When 1T-TiTe2 (P-3m1) (+1% uniaxial strain along [11-20]) is calculated with DFT (LDA), the density of states N(E) averaged over approximately E_F ± 0.2 eV is 0.483 states/eV per atom, the Fermi-surface average of v_F is 4.538 10⁵ m/s, the strain-induced change in total energy is 0.477 meV/atom and the longitudinal stress in uniaxial tension (+) or compression (−) is 0.801 GPa.

We ran v2-sregTM on the Cu-Co-Al compound Cu2CoAl3 (P4/mmm, no. 123) and found that its density of states N(E) averaged over approximately E_F ± 0.2 eV is 0.189 states/eV per atom, its spin polarization near E_F is 18.74 % and its largest local spin magnetic moment μ_spin is 0.775 Bohr magnetons.

When Sc4Ru (I4/m) is calculated with WC, the density of states N(E) averaged over approximately E_F ± 0.2 eV is 1.127 states/eV per atom.

When the barium arsenide BaAs3 (C2/m, no. 12) (-2% uniaxial strain parallel to [001]) is calculated with AM05, the density of states N(E) averaged over approximately E_F ± 0.2 eV is 0.102 states/eV per atom, the strain-induced change in total energy is 1.798 meV/atom and the longitudinal stress in uniaxial tension (+) or compression (−) is -1.055 GPa.

We ran vdW-DF3-opt1 on Zr3Rh2Ga4 (P-6) (at 16 GPa) and found that its density of states N(E) averaged over approximately E_F ± 0.2 eV is 0.282 states/eV per atom.

We ran SG4 on the hafnium titanium cobalt antimonide Hf3Ti3CoSb2 (P-62m, no. 189) and found that its density of states N(E) averaged over approximately E_F ± 0.2 eV is 0.743 states/eV per atom, its Voigt–Reuss–Hill shear modulus is 70.78 GPa, its Young's modulus (Voigt–Reuss–Hill average) is 180.5 GPa, its elastic stiffness c11 is 234.2 GPa, its elastic stiffness c12 is 104.6 GPa and its elastic stiffness c13 is 84.59 GPa.

We ran DFT (LDA) on TiV2S4Se2 (P3m1, no. 156) (in the V2CrS4Se2 lattice) and found that its density of states N(E) averaged over approximately E_F ± 0.2 eV is 0.711 states/eV per atom, its spin polarization near E_F is -17.89 % and its largest local spin magnetic moment μ_spin is 0.606 Bohr magnetons.

When the gold boride Au4B (R-3m, no. 166) (biaxial ε_∥ = -0.8%, (0001) plane) is calculated with DFT (LDA), the density of states N(E) averaged over approximately E_F ± 0.2 eV is 0.348 states/eV per atom.

We ran OFR2 on the hafnium niobium carbide Hf4NbC4 (I4/m, no. 87) (ε_biax = -3% in the (001) plane, all other strains zero) and found that its density of states N(E) averaged over approximately E_F ± 0.2 eV is 0.452 states/eV per atom.

When V2Zr3C3N2 (I4/mmm, no. 139) is calculated with vdW-DF3-opt1, the density of states N(E) averaged over approximately E_F ± 0.2 eV is 0.517 states/eV per atom.

We ran DFT-r2SCAN on A15 niobium-tin (ε_biax = -3% in the (110) plane, all other strains zero) (remark: doubtful: the cells may differ in a second way, such as a distortion that only some of them made, so their differences needn't come from the stated change) and found that its density of states N(E) averaged over approximately E_F ± 0.2 eV is 1.190 states/eV per atom.

When MoRuAl (P-6m2) is calculated with OFR2, the density of states N(E) averaged over approximately E_F ± 0.2 eV is 0.661 states/eV per atom and the Fermi-surface average of v_F is 4.820 10⁵ m/s.

We ran DFT-HSE06 on CsHfI3 (P63/mmc) and found that its density of states N(E) averaged over approximately E_F ± 0.2 eV is 0.453 states/eV per atom.

We ran r2SCAN+rVV10 on Mo2PrSi2C (P4/mmm, no. 123) and found that its density of states N(E) averaged over approximately E_F ± 0.2 eV is 0.459 states/eV per atom.

When RhSbS (Pmn21, no. 31) is calculated with DFT-PBEsol, the density of states N(E) averaged over approximately E_F ± 0.2 eV is 0.050 states/eV per atom.

When the titanium niobium silicide Ti2Nb2Si3 (R-3m, no. 166) is calculated with OFR2, the density of states N(E) averaged over approximately E_F ± 0.2 eV is 0.490 states/eV per atom.

When the Hf-V-Ru compound Hf2VRu (P4/mmm, no. 123) (in the Hf2TaRu lattice) is calculated with DFT-PBEsol, the density of states N(E) averaged over approximately E_F ± 0.2 eV is 1.313 states/eV per atom, the Fermi-surface average of v_F is 3.173 10⁵ m/s, the Voigt–Reuss–Hill shear modulus is 66.39 GPa, the Young's modulus (Voigt–Reuss–Hill average) is 170.1 GPa, the elastic stiffness c11 is 252.7 GPa and the elastic stiffness c12 is 79.81 GPa.

We ran DFT-r2SCAN on BaMgAu (P-62m) (-1.5% uniaxial strain along [11-20]) (remark: doubtful: the cells may differ in a second way, such as a distortion that only some of them made, so their differences needn't come from the stated change) and found that its density of states N(E) averaged over approximately E_F ± 0.2 eV is 0.690 states/eV per atom.

When Ti6C3N (C2, no. 5) (in the Zr6C3N lattice) is calculated with SOGGA, the density of states N(E) averaged over approximately E_F ± 0.2 eV is 0.644 states/eV per atom.

We ran LDA (VWN) on the Ta-Ir compound TaIr2 (Fd-3m, no. 227) (in the TaCo2 lattice) and found that its density of states N(E) averaged over approximately E_F ± 0.2 eV is 0.848 states/eV per atom.

When the Mg-Rh-Al compound Mg2RhAl3 (R-3m, no. 166) (P = 10 GPa) is calculated with r2SCAN+SOC, the density of states N(E) averaged over approximately E_F ± 0.2 eV is 0.287 states/eV per atom.

When the Ru-Rh-Ag-Al compound Ru2RhAgAl6 (Amm2, no. 38) is calculated with BEEF-vdW, the density of states N(E) averaged over approximately E_F ± 0.2 eV is 0.312 states/eV per atom.

We ran DFT (LDA) on the calcium lanthanum selenide CaLaSe2 (P4/mmm, no. 123) and found that its density of states N(E) averaged over approximately E_F ± 0.2 eV is 0.293 states/eV per atom, its Fermi-surface average of v_F is 8.292 10⁵ m/s, its Voigt–Reuss–Hill shear modulus is 39.98 GPa, its Young's modulus (Voigt–Reuss–Hill average) is 100.9 GPa, its elastic stiffness c11 is 121.6 GPa and its elastic stiffness c12 is 71.93 GPa.

We ran DFT-r2SCAN on TiTaFeRh (F-43m) and found that its density of states N(E) averaged over approximately E_F ± 0.2 eV is 0.776 states/eV per atom, its Fermi-surface average of v_F is 3.584 10⁵ m/s, its spin polarization near E_F is 30.37 %, its Voigt–Reuss–Hill shear modulus is 65.26 GPa, its Young's modulus (Voigt–Reuss–Hill average) is 176.7 GPa and its elastic stiffness c11 is 287.4 GPa.